Simulation summary

Calculations on FeSc2CaSe6 in R-3 with r²SCAN (remark: doubtful) yield a calculated band gap of 0.0 eV. With evGW@r²SCAN, we obtain for Al4Se4TeS in Pmm2 (+3% biaxial strain in the (100) plane) a calculated band gap of 4.1 eV. Calculations on SnZnSe2 in I-42d with DFT-LDA yield a calculated band gap of 0.4 eV. Calculations on TiLu3O in P4/mmm (on the lattice of Gd3TiO) with HSE yield a calculated band gap of 0.0 eV. With GGA-PBEsol, we obtain for AlGa7As2Sb6 in Pm (+2.4% biaxial strain in the (001) plane) a calculated band gap of 0.0 eV. With HSE, we obtain for HgAl2Po4 in I-4 (+2% biaxial strain in the (001) plane) a calculated band gap of 0.8 eV. Calculations on GaCo2Sc in Cmcm with HSE yield a calculated band gap of 0.0 eV. Calculations on ScGeIO6 in P312 (on the lattice of ScPbIO6) with MS-B86bl yield a calculated band gap of 2.0 eV. Calculations on C6Cl2N2S4 in P21/c (+2.4% biaxial strain in the (001) plane, other dimensions held) with HSE06+D3 yield a calculated band gap of 1.6 eV. With HSE, we obtain for SnVW2Se8 in P3m1 (on the lattice of W2VSnS8) a calculated band gap of 0.0 eV. Calculations on Br in C2/m with DD-PBE0 yield a calculated band gap of 1.5 eV. With HISS, we obtain for MnO3Cl in Cmc21 a calculated band gap of 3.7 eV. With revM06, we obtain for FeLa2BaS5 in I4/mcm (spins ferromagnetic) a calculated band gap of 3.5 eV. Calculations on Al4CuIrBa2 in Amm2 (+2.4% biaxial strain in the (100) plane, other dimensions held) with r²SCAN yield a calculated band gap of 0.0 eV. With HSE, we obtain for SrCF in C2/m a calculated band gap of 5.0 eV. Calculations on NbTaN in P4/nmm with optB88-vdW yield a calculated band gap of 0.0 eV. With r²SCAN, we obtain for WTe3 in Cmcm (+5.4% shear strain between [001] and [100]) a calculated band gap of 0.0 eV. Calculations on CrLaCl2F4 in I4/mmm (+2% biaxial strain in the (001) plane) with HSE12s yield a calculated band gap of 4.7 eV. With HSE12s, we obtain for Ta in Pm-3n a calculated band gap of 0.0 eV. As measured, Ta (phase not stated) has a band gap of 0 eV (a metal, no gap). With HSE, we obtain for Y5O7 in C2/m a calculated band gap of 0.0 eV. Calculations on Sn3ZrS4Se4 in P2/m with r²SCAN+rVV10 yield a calculated band gap of 0.4 eV. Calculations on Ti2Al2O7 in C2/m with TASK yield a calculated band gap of 3.9 eV. With r²SCAN, we obtain for KCsI2O6 in Pm a calculated band gap of 3.1 eV. With HSE, we obtain for Fr2Sb3 in Fmmm (on the lattice of Fr2Bi3) a calculated band gap of 0.2 eV. With GGA-PBEsol, we obtain for RuIr3O8 in R-3 a calculated band gap of 0.0 eV. Calculations on AlYGeO5 in Pbam with B1WC yield a calculated band gap of 5.6 eV. With r²SCAN, we obtain for defect chalcopyrite Ga2HgSe4 a calculated band gap of 1.4 eV. In the lab, it shows a band gap of 1.95 eV (300 K, unpolarized, optical absorption). Calculations on B-Ta2O5 (-2% biaxial strain in the (100) plane) with evGW@r²SCAN yield a calculated band gap of 5.2 eV. Experimentally, unstrained Ta2O5 (phase not stated) has a band gap of 4.2 eV (300 K). With B1WC, we obtain for Pb4ZnS4Se in P1 a calculated band gap of 1.6 eV. Calculations on Zr6TiY in P-6m2 (on the lattice of ScTiZr6) with GGA-PBEsol yield a calculated band gap of 0.0 eV. With HSE, we obtain for Ni2CoAlC in P4/mmm a calculated band gap of 0.0 eV. With r²SCAN+D3(BJ), we obtain for ZrCu2Te3 in P21/m (remark: doubtful: the gap is so narrow that the bands may be crossed or inverted) a calculated band gap of 0.1 eV.